Computed values

Within DFT (LDA), orthorhombic Al2Sc3N5 [#71] is found to have a computed smallest direct gap of 0.997 eV.